Calculated properties

formula & symmetry & case & functional & remark & result \\
\hline
intermetallic CoPt₂ & Cmcm & (001)-oriented surface, d_slab = 5.7 Å & r2SCAN & - & total magnetic moment per atom 0.97 μ_B/atom \\
palladium nickel antimonide Pd₂NiSb₆ & P3̄1m & (101̄0)-oriented surface, d_slab = 22.9 Å & BEEF-vdW & - & WF 4.79 eV \\
HfPt₄S₄Se₆ & Cm & 2D form, 2 ML & r2SCAN+D3(BJ) & doubtful & electron affinity 4.88 eV \\
intermetallic Pd₂AuSn₄ & R3̄m & (101̄1)-oriented surface, d_slab = 3.7 Å & optB88-vdW & doubtful: it includes the strain energy of another functional's geometry & γ_surf 0.74 J/m^2 \\
ordered Na₀.₅Li₀.₅O & P6₃/mmc & (112̄0)-oriented surface, d_slab = 4.9 Å & r2SCAN & - & theoretical lowest direct band-gap energy E_dir 2.200 eV \\
intermetallic ScPt₂Zn & P6₃/mmc & - & r2SCAN+SOC & doubtful: it includes the strain energy of another functional's geometry & E_f -0.97 eV per atom \\
In₄NPAs₂ & P4̄2m & neutral Va_In, 32-site supercell & r2SCAN & - & density of states N(E) averaged over approximately EF ± 0.4 eV 0.335 states/eV per atom \\
sodium scandium niobium nitride NaSc₂NbN₄ & Fmm2 & - & r2SCAN & doubtful & orientationally averaged effective hole mass (harmonic average) 1.742 m₀ \\
RhPCl2 & - & sheet & HSE06 & doubtful & electron affinity 4.58 eV \\
intermetallic MgGdAg & P6̄2m & (101̄0)-oriented surface, d_slab = 6.6 Å & HSE06 & not the ground state; doubtful: it includes the strain energy of another functional's geometry & γ_surf 1.34 J/m^2 \\
In2GaV3C3Ge3 & - & sheet & PBEsol & - & density of states N(E) averaged over approximately EF ± 0.4 eV 0.490 states/eV per atom \\
calcium molybdenum nitride Ca₂MoN₃ & P1̄ & - & r2SCAN+D3(BJ) & - & conduction-band effective mass 0.93 m₀ \\
magnesium scandium niobium oxide Mg₂ScNbO₆ & R3 & P_O (site 1 of 2), 1/24 substitution & AM05 & - & net spin magnetization integrated over the cell 1 μ_B; largest single-site spin moment (m_max) 0.608 μ_B \\
barium tantalum oxide Ba₃Ta₂O₇ & I4/mmm & - & LDA & - & density of states N(E) averaged over approximately EF ± 0.4 eV 0.241 states/eV per atom \\
nickel zinc germanide Ni₆Zn₂Ge & P6̄2m & - & r2SCAN & - & cell parameter a 6.775 Å; c 2.571 Å; mass per unit volume 9.027 g/cm³; mean distance to the closest neighbouring atom 2.417 Å; minimum nearest-neighbour distance 2.378 Å \\
ZnAl₂Se₃Te & P1 & neutral Va_Te, 35-site supercell & HSE06 & - & theoretical max. energy gap near EF 2.771 eV; theoretical E_LUMO − E_HOMO 2.771 eV \\